{"formula": "non-crystalline SiCaBON (26.9 at.% Si, 9.2 at.% Ca, 2.3 at.% B, 51.7 at.% O and 9.9 at.% N)", "xc": "r2SCAN+rVV10", "remark": "a learned potential made the glass", "mass per unit volume [g/cm^3]": 2.521, "modulus of elasticity in tension [GPa]": 74.7, "mean number of nearest neighbours around a cation": 4.38, "avg. bond length [Å]": 1.884, "energy of formation from the elements [eV atom⁻¹]": -2.70}
{"formula": "amorphous Ta37Hf35Ge22W6 oxide", "xc": "r2SCAN+rVV10", "remark": "a learned potential made the glass", "mass per unit volume [g/cm^3]": 7.162, "modulus of elasticity in tension [GPa]": 89.2, "mean number of nearest neighbours around a cation": 5.48, "avg. bond length [Å]": 1.974, "energy of formation from the elements [eV atom⁻¹]": -2.92}
{"formula": "non-crystalline IGTO (In:Sn:Ga = 45:34:21)", "xc": "r2SCAN+rVV10", "remark": "a learned potential made the glass", "mass per unit volume [g/cm^3]": 6.506, "modulus of elasticity in tension [GPa]": 116, "mean number of nearest neighbours around a cation": 5.53, "avg. bond length [Å]": 2.078, "energy of formation from the elements [eV atom⁻¹]": -1.82}
{"formula": "non-crystalline tantalum titanium germanium niobium oxide (Ta0.52Ti0.21Ge0.2Nb0.07O2.295)", "xc": "r2SCAN+rVV10", "remark": "a learned potential made the glass", "mass per unit volume [g/cm^3]": 5.889, "modulus of elasticity in tension [GPa]": 84.2, "mean number of nearest neighbours around a cation": 5.27, "avg. bond length [Å]": 1.908, "energy of formation from the elements [eV atom⁻¹]": -2.81}
{"formula": "amorphous In69Sn21Ge10 oxide", "xc": "r2SCAN+rVV10", "remark": "a learned potential made the glass", "mass per unit volume [g/cm^3]": 6.619, "modulus of elasticity in tension [GPa]": 109, "mean number of nearest neighbours around a cation": 5.67, "avg. bond length [Å]": 2.107, "energy of formation from the elements [eV atom⁻¹]": -1.78}
{"formula": "amorphous Al39Hf33Ti28 oxide", "xc": "r2SCAN+rVV10", "remark": "a learned potential made the glass", "mass per unit volume [g/cm^3]": 5.772, "modulus of elasticity in tension [GPa]": 145, "mean number of nearest neighbours around a cation": 5.51, "avg. bond length [Å]": 1.967, "energy of formation from the elements [eV atom⁻¹]": -3.41}
{"formula": "amorphous Ta78Hf13Ti9 oxide", "xc": "r2SCAN+rVV10", "remark": "a learned potential made the glass", "mass per unit volume [g/cm^3]": 7.466, "modulus of elasticity in tension [GPa]": 93.0, "mean number of nearest neighbours around a cation": 5.76, "avg. bond length [Å]": 1.977, "energy of formation from the elements [eV atom⁻¹]": -3.12}
{"formula": "non-crystalline ITZO (In:Zn:Sn = 81:11:8)", "xc": "r2SCAN+rVV10", "remark": "a learned potential made the glass", "mass per unit volume [g/cm^3]": 6.705, "modulus of elasticity in tension [GPa]": 107, "mean number of nearest neighbours around a cation": 5.48, "avg. bond length [Å]": 2.139, "energy of formation from the elements [eV atom⁻¹]": -1.75}
{"formula": "amorphous In51Zn29Sn20 oxide", "xc": "r2SCAN+rVV10", "remark": "a learned potential made the glass", "mass per unit volume [g/cm^3]": 6.457, "modulus of elasticity in tension [GPa]": 107, "mean number of nearest neighbours around a cation": 5.19, "avg. bond length [Å]": 2.097, "energy of formation from the elements [eV atom⁻¹]": -1.71}
{"formula": "non-crystalline Se-Ga (11 at.% Ga, balance Se)", "xc": "r2SCAN+rVV10", "remark": "a learned potential made the glass", "mass per unit volume [g/cm^3]": 4.324, "modulus of elasticity in tension [GPa]": 14.6, "⟨CN⟩": 2.31, "avg. bond length [Å]": 2.384, "energy of formation from the elements [eV atom⁻¹]": -0.0847}
{"formula": "non-crystalline aluminum zirconium silicon oxide (Al0.7Zr0.24Si0.06O1.65)", "xc": "r2SCAN+rVV10", "remark": "a learned potential made the glass", "mass per unit volume [g/cm^3]": 3.776, "modulus of elasticity in tension [GPa]": 140, "mean number of nearest neighbours around a cation": 4.99, "avg. bond length [Å]": 1.900, "energy of formation from the elements [eV atom⁻¹]": -3.30}
{"formula": "amorphous Fe64Nb20Co16", "xc": "r2SCAN", "remark": "a learned potential made the glass", "mass per unit volume [g/cm^3]": 8.156, "⟨CN⟩": 12.7, "avg. bond length [Å]": 2.660, "energy of formation from the elements [eV atom⁻¹]": 0.110}
{"formula": "Hf-Al-Si-O glass (cation ratio Hf:Al:Si = 43:31:26)", "xc": "r2SCAN+rVV10", "remark": "a learned potential made the glass", "mass per unit volume [g/cm^3]": 5.755, "modulus of elasticity in tension [GPa]": 113, "mean number of nearest neighbours around a cation": 5.11, "avg. bond length [Å]": 1.926, "energy of formation from the elements [eV atom⁻¹]": -3.35}
{"formula": "non-crystalline AlBSiON (14 at.% Al, 14 at.% B, 13.1 at.% Si, 40.7 at.% O and 18.3 at.% N)", "xc": "r2SCAN+rVV10", "remark": "a learned potential made the glass", "mass per unit volume [g/cm^3]": 2.632, "modulus of elasticity in tension [GPa]": 125, "mean number of nearest neighbours around a cation": 3.75, "avg. bond length [Å]": 1.663, "energy of formation from the elements [eV atom⁻¹]": -2.27}
{"formula": "non-crystalline bismuth niobium tellurium oxide (Bi0.25Nb0.19Te0.56O1.97)", "xc": "r2SCAN+rVV10", "remark": "a learned potential made the glass", "mass per unit volume [g/cm^3]": 6.084, "modulus of elasticity in tension [GPa]": 46.5, "mean number of nearest neighbours around a cation": 4.75, "avg. bond length [Å]": 2.083, "energy of formation from the elements [eV atom⁻¹]": -1.56}
{"formula": "non-crystalline hafnium silicon scandium oxide (Hf0.71Si0.21Sc0.08O1.96)", "xc": "r2SCAN+rVV10", "remark": "a learned potential made the glass", "mass per unit volume [g/cm^3]": 7.545, "modulus of elasticity in tension [GPa]": 133, "mean number of nearest neighbours around a cation": 5.77, "avg. bond length [Å]": 2.040, "energy of formation from the elements [eV atom⁻¹]": -3.56}